Crystal & Symmetry & System & Theory & Remark & Result \\
\hline
2H-WS$_{2}$ & P6$_{3}$/mmc & lanthanum substitutional on tungsten (La$_{\mathrm{W}}$), Δμ$_{i}$ = 0 for all elements, relative to the elemental phases & r2SCAN+rVV10 with HSE06 band edges & not converged with the cell's size; not checked against measurements & defect formation energy E^f for a mid-gap Fermi level 1.89 eV; thermodynamically stable charge state at E$_{F}$ = E$_{VBM}$ + E$_{g}$/2 -2 e \\
3C-SiC & F-43m & B on C's site, with the pure elements as reservoirs & hybrid DFT (HSE06) & a lower state may be missing; not checked against measurements & defect formation energy E^f for a mid-gap Fermi level 2.28 eV; thermodynamically stable charge state at E$_{F}$ = E$_{VBM}$ + E$_{g}$/2 -1 e; formation energy at the VBM for charge state +1 2.52 eV; formation energy at the VBM for charge state 0 2.71 eV; formation energy at the VBM for charge state -1 3.40 eV \\
beta-Si$_{3}$N$_{4}$ & - & boron substitutional on nitrogen (B$_{\mathrm{N}}$), substitutional on Wyckoff site 2c, surrounded by 3 silicon atoms at a mean 1.73 Å, atoms taken from and returned to the pure elements & hybrid DFT (HSE06) & not checked against measurements & defect formation energy E^f for a mid-gap Fermi level 4.42 eV; thermodynamically stable charge state at E$_{F}$ = E$_{VBM}$ + E$_{g}$/2 0.00 e; formation energy at the VBM for charge state +2 3.41 eV; formation energy at the VBM for charge state +1 3.63 eV; formation energy at the VBM for charge state 0 4.42 eV; formation energy at the VBM for charge state -1 8.12 eV \\
rutile MgF$_{2}$ & - & hydrogen substitutional on fluorine (H$_{\mathrm{F}}$), Δμ$_{i}$ = 0 for all elements, relative to the elemental phases & r2SCAN with HSE06 band edges & not checked against measurements & defect formation energy E^f for a mid-gap Fermi level 5.45 eV; thermodynamically stable charge state at E$_{F}$ = E$_{VBM}$ + E$_{g}$/2 0.00 e \\
ZrHfO$_{4}$ & P2$_{1}$ & interstitial sodium atom (Na$_{\mathrm{i}}$), ordered alloy, chemical potentials referenced to the elemental phases & rev-vdW-DF2 with HSE06 band edges & a lower state may be missing; not checked against measurements & defect formation energy E^f for a mid-gap Fermi level 2.31 eV; thermodynamically stable charge state at E$_{F}$ = E$_{VBM}$ + E$_{g}$/2 1 e \\
AlIn$_{3}$As$_{4}$ & P$\bar{4}$3m & boron substitutional on arsenic (B$_{\mathrm{As}}$), ordered alloy, chemical potentials referenced to the elemental phases & rev-vdW-DF2 with HSE06 band edges & not checked against measurements & defect formation energy E^f for a mid-gap Fermi level 2.93 eV; thermodynamically stable charge state at E$_{F}$ = E$_{VBM}$ + E$_{g}$/2 -2 e \\
B-Nb$_{2}$O$_{5}$ & C2/c & interstitial arsenic atom (As$_{\mathrm{i}}$), Δμ$_{i}$ = 0 for all elements, relative to the elemental phases & rev-vdW-DF2 with HSE06 band edges & a lower state may be missing; an unsure finite-size correction; not checked against measurements & defect formation energy E^f for a mid-gap Fermi level -1.17 eV; thermodynamically stable charge state at E$_{F}$ = E$_{VBM}$ + E$_{g}$/2 5 e \\
wurtzite CdSe & - & lanthanum substitutional on cadmium (La$_{\mathrm{Cd}}$), Δμ$_{i}$ = 0 for all elements, relative to the elemental phases & hybrid DFT (HSE06) & a hybrid suits this metal reservoir poorly; not checked against measurements & defect formation energy E^f for a mid-gap Fermi level -2.96 eV; thermodynamically stable charge state at E$_{F}$ = E$_{VBM}$ + E$_{g}$/2 1 e; formation energy at the VBM for charge state +1 -3.75 eV \\
rutile TiO$_{2}$ & - & hafnium substitutional on titanium (Hf$_{\mathrm{Ti}}$), Δμ$_{i}$ = 0 for all elements, relative to the elemental phases & r2SCAN with HSE06 band edges & not checked against measurements & defect formation energy E^f for a mid-gap Fermi level -1.01 eV; thermodynamically stable charge state at E$_{F}$ = E$_{VBM}$ + E$_{g}$/2 0.00 e \\
GaSb & - & copper substitutional on gallium (Cu$_{\mathrm{Ga}}$), Δμ$_{i}$ = 0 for all elements, relative to the elemental phases & hybrid DFT (HSE06) & an unsure finite-size correction; not checked against measurements & defect formation energy E^f for a mid-gap Fermi level 0.98 eV; thermodynamically stable charge state at E$_{F}$ = E$_{VBM}$ + E$_{g}$/2 -2 e; formation energy at the VBM for charge state 0 1.37 eV; formation energy at the VBM for charge state -1 1.52 eV; formation energy at the VBM for charge state -2 1.85 eV \\
InAs & - & germanium substitutional on arsenic (Ge$_{\mathrm{As}}$), Δμ$_{i}$ = 0 for all elements, relative to the elemental phases & r2SCAN+rVV10 with HSE06 band edges & not checked against measurements & defect formation energy E^f for a mid-gap Fermi level 1.55 eV; thermodynamically stable charge state at E$_{F}$ = E$_{VBM}$ + E$_{g}$/2 -1 e \\
Si & - & substitutional silver impurity (Ag$_{\mathrm{Si}}$), Δμ$_{i}$ = 0 for all elements, relative to the elemental phases & hybrid DFT (HSE06) & not checked against measurements & defect formation energy E^f for a mid-gap Fermi level 3.05 eV; thermodynamically stable charge state at E$_{F}$ = E$_{VBM}$ + E$_{g}$/2 0.00 e; formation energy at the VBM for charge state +1 2.70 eV; formation energy at the VBM for charge state 0 3.05 eV; formation energy at the VBM for charge state -1 3.80 eV \\
alpha-As$_{2}$Se$_{3}$ & - & interstitial nitrogen atom (N$_{\mathrm{i}}$), Δμ$_{i}$ = 0 for all elements, relative to the elemental phases & rev-vdW-DF2 with HSE06 band edges & a lower state may be missing; not checked against measurements & defect formation energy E^f for a mid-gap Fermi level 1.79 eV; thermodynamically stable charge state at E$_{F}$ = E$_{VBM}$ + E$_{g}$/2 -1 e \\
alpha-GeSe & Pnma & tin substitutional on germanium (Sn$_{\mathrm{Ge}}$), Δμ$_{i}$ = 0 for all elements, relative to the elemental phases & r2SCAN+rVV10 with HSE06 band edges & not checked against measurements & defect formation energy E^f for a mid-gap Fermi level -0.48 eV; thermodynamically stable charge state at E$_{F}$ = E$_{VBM}$ + E$_{g}$/2 0.00 e \\
zircon-type HfSiO$_{4}$ & - & indium substitutional on silicon (In$_{\mathrm{Si}}$), Δμ$_{i}$ = 0 for all elements, relative to the elemental phases & r2SCAN with HSE06 band edges & not converged with the cell's size; not checked against measurements & defect formation energy E^f for a mid-gap Fermi level 6.49 eV; thermodynamically stable charge state at E$_{F}$ = E$_{VBM}$ + E$_{g}$/2 -1 e \\
CuAu-ordered AlGaAs$_{2}$ & P$\bar{4}$m2 & gadolinium substitutional on aluminum (Gd$_{\mathrm{Al}}$), ordered alloy, chemical potentials referenced to the elemental phases & hybrid DFT (HSE06) & the guest's 4f shell is frozen; not checked against measurements & defect formation energy E^f for a mid-gap Fermi level 0.07 eV; thermodynamically stable charge state at E$_{F}$ = E$_{VBM}$ + E$_{g}$/2 0.00 e; formation energy at the VBM for charge state 0 0.07 eV \\